DFT results

When GaCo3Sc2 (P63/mmc) is calculated with DFT-r2SCAN (remark: doubtful: the cells may be in different spin or electronic states, so their differences needn't come from the stated change), the atomic volume is 14 A^3/atom.

When AgBa5 (P4/mmm) is calculated with DFT-PBEsol, the DOS near EF (about ±0.2 eV) is 1.458 states/eV per atom, the polycrystalline shear modulus in the Voigt-Reuss-Hill approximation is 5.03 GPa, the Young's modulus (Voigt–Reuss–Hill average) is 13.14 GPa, the C11 is 29.17 GPa, the C12 is 2.06 GPa and the C13 is 6.27 GPa.

When a (11-20) thin film of PtY2Te (about 10 Å thick, orientation given in the ordered crystal's axes, with tin in place of the outermost platinum) is calculated with DFT-PBEsol, the DOS near EF (about ±0.2 eV) is 0.778 states/eV per atom.

When ZrCoCu2 (Fmmm) is calculated with EAM (force field) (remark: doubtful: it relaxed to a cell whose proportions differ from the given one's by over 8%), the atomic volume is 14 A^3/atom.